Computed values

Crystal & Space group & System & Theory & Remark & Result & observed \\
\hline
Mg2HgZn2O5 & R3m & - & HSE06 hybrid DFT & - & calculated minimum vertical band gap 1.252 eV; m$_h$* (harmonic average over directions) 1.127 m₀ & - \\
SrMg2Ti2O7 & Imm2 & -3% uniaxial strain along [100] & r2SCAN meta-GGA & - & E$_{strained}$ − E$_{unstrained}$ 7.516 meV per atom; uniaxial stress (tension positive) -6.854 GPa & - \\
OsRuFe2P8 & C2/m & +2% uniaxial strain along [001], other dimensions held & HSE06 hybrid DFT & without LO-TO splitting & highest Γ-point phonon frequency 508 cm⁻¹ & - \\
La4Al3PtGe4 & C2 & - & r2SCAN meta-GGA & - & calculated VBM–CBM gap 0.00 eV & - \\
Pt5Au & P4/mmm & - & TM & - & volume per atom 15.4 Å³ per atom & - \\
WRuO$_4$ & I4$_1$md, #109 & - & HSE06 hybrid DFT & - & formation energy from the elements -1.63 eV atom⁻¹ & - \\
AlSb & F-43m & +2% uniaxial strain along [110], other dimensions held & DFT (PBEsol) & - & calculated minimum vertical band gap 1.236 eV & unstrained AlSb (zincblende, F-43m): smallest direct gap = 2.3 eV (295 K, critical point E0, electroreflectance) \\
ZrNa$_2$RbKTe$_4$ & P2, #3 & - & HSE06 hybrid DFT & - & calculated minimum vertical band gap 2.607 eV & - \\
pyrite-type GeO$_2$ & - & - & HSE06 hybrid DFT & - & maximum zone-centre phonon frequency ω$_{max}$ of the modelled cell 732.5 cm⁻¹ & - \\
Al$_2$AgNiRu & I4mm, #107 & - & v2-sregTM & - & electronic density of states near the Fermi level (within about 0.2 eV) 0.389 states/eV per atom & - \\
PtHfSe$_3$Te & P3m1, #156 & +1.5% biaxial strain in the (0001) plane, other dimensions held & optB88-vdW & - & E$_{strained}$ − E$_{unstrained}$ 5.127 meV per atom; average of the two in-plane principal stresses (tension taken as positive) 2.117 GPa & - \\
In4BAsP2Sb2 & Cm & - & r2SCAN+rVV10 & - & volume per atom 25.9 Å³ per atom & - \\
chalcopyrite MgSiAs$_2$ & I$\bar{4}$2d, #122 & +1.6% biaxial strain in the (100) plane & r2SCAN meta-GGA & - & volume per atom 23.8 Å³ per atom & - \\
B2 AlCo & Pm$\bar{3}$m, #221 & - & DFT (PBEsol) & - & volume per atom 11.2 Å³ per atom & - \\
ZrSn3S8 & R-3m & - & DFT (PBEsol) & - & calculated minimum vertical band gap 0.646 eV & - \\
Rb2Li2GeO4 & C2/m & - & DFT (PBEsol) & - & orientationally averaged electronic relative permittivity ε$_r$,∞ 3.706; direction-averaged n(0) 1.925 & - \\